CdAl$_2$SnAs$_4$ (I$\bar{4}$) was studied in DFT (r2SCAN), where its clamped-ion permittivity ε$_∞$ computed with the r2SCAN functional equals 10.59. Within DFT (r2SCAN), TlIn2(BO3)3 (P-3c1) is found to have a clamped-ion permittivity ε$_∞$ computed with the r2SCAN functional of 3.73. Ba$_2$ZrSe$_2$S$_2$ (I4/mmm) was studied in DFT (r2SCAN), where its clamped-ion permittivity ε$_∞$ computed with the r2SCAN functional equals 6.92. perovskite YGaO$_3$ was studied in DFT (r2SCAN), where its clamped-ion permittivity ε$_∞$ computed with the r2SCAN functional equals 4.19. LiCu5Mg3Zn4Al4Se16 (P1) was studied in DFT (r2SCAN), where its clamped-ion permittivity ε$_∞$ computed with the r2SCAN functional equals 6.36. Ca$_5$Ta$_4$O$_{15}$ (P321) was studied in DFT (r2SCAN), where its clamped-ion permittivity ε$_∞$ computed with the r2SCAN functional equals 4.26. Li3Cu2Al5S10 (I-42d) was studied in DFT (r2SCAN), where its clamped-ion permittivity ε$_∞$ computed with the r2SCAN functional equals 4.77. Hg$_3$Ga$_2$S$_6$ (C2) was studied in DFT (r2SCAN), where its clamped-ion permittivity ε$_∞$ computed with the r2SCAN functional equals 6.85. Within DFT (r2SCAN), BiCuO2 (C2/c) is found to have a clamped-ion permittivity ε$_∞$ computed with the r2SCAN functional of 5.48. SrIn2S4 (Fddd) was studied in DFT (r2SCAN), where its clamped-ion permittivity ε$_∞$ computed with the r2SCAN functional equals 5.16. Cs$_2$GaTaSe$_3$S$_2$ (C2) was studied in DFT (r2SCAN), where its clamped-ion permittivity ε$_∞$ computed with the r2SCAN functional equals 5.01. Within DFT (r2SCAN), HgBeS$_2$ (I$\bar{4}$2d) is found to have a clamped-ion permittivity ε$_∞$ computed with the r2SCAN functional of 6.67. Within DFT (r2SCAN), KNiIO$_6$ (P312) is found to have a clamped-ion permittivity ε$_∞$ computed with the r2SCAN functional of 4.37. CdBe$_4$Te$_5$ (Pmn2$_1$) was studied in DFT (r2SCAN), where its clamped-ion permittivity ε$_∞$ computed with the r2SCAN functional equals 7.14. Within DFT (r2SCAN), Zn$_3$BeS$_4$ (R3m) is found to have a clamped-ion permittivity ε$_∞$ computed with the r2SCAN functional of 5.30. Within DFT (r2SCAN), ScSbS3 (R-3) is found to have a clamped-ion permittivity ε$_∞$ computed with the r2SCAN functional of 10.47.